First-principles data

1. rhombohedral Ti7NbC4 (R3m): HSE06 electronic density of states near the Fermi level (within about 0.4 eV) 0.364 states/eV per atom, Hill-averaged shear modulus G_H 74.01 GPa, aggregate Young's modulus Y (VRH) 192.1 GPa, stiffness matrix element C11 295.8 GPa, stiffness matrix element C12 105.6 GPa, stiffness matrix element C13 71.80 GPa
2. monoclinic HfTaVSi6 (P2): HSE06 formation enthalpy -0.49 eV per atom
3. RbAgSi2 (P4/mmm): r²SCAN atomic volume 46.4 Å^3/atom
4. trigonal CaAl2C2 (P-3m1), -3.6% (0001) biaxial strain: r²SCAN ε_zz (z normal to the (0001) plane) 1.367 %
5. tetragonal BaCuGaGe2 (I-4m2): HSE06 (remark: doubtful: it includes the strain energy of another functional's geometry) formation enthalpy -0.38 eV per atom
6. orthorhombic Hf6TeSe3 (Amm2): HSE12s (remark: doubtful: it includes the strain energy of another functional's geometry) energy of mixing ΔE_mix (reference states: Hf3Te2 and Hf3Se2, both in space group I4/mmm) 5.969 meV atom⁻¹
7. MgY3N (Pm-3m), -3% biaxial strain in the (001) plane: HSE06 lowest optical-branch frequency at the BZ center (negative for an imaginary mode) 113.8 cm^-1
8. trigonal LuSc5N6 (P-3m1): LDA electronic density of states near the Fermi level (within about 0.4 eV) 0.050 states/eV per atom
9. cubic MgTlF3 (Pm-3m): r²SCAN mean electronic dielectric constant ε_∞ 3.060, zero-frequency electronic refractive index (directional average) 1.749, n_e − n_o 0.000
10. MgZn3Te4 (R3m): r²SCAN formation enthalpy -0.67 eV per atom
11. monoclinic Sr2ZnAl6 (C2/m), constrained to the Ca2ZnAl6 lattice: r²SCAN EPC constant λ 0.333, electronic mean free path at T = 300 K 10.88 nm
12. rhombohedral KH3N3C3O3Cl (R3m): OFR2 (remark: doubtful) average electron effective mass 6.95 m0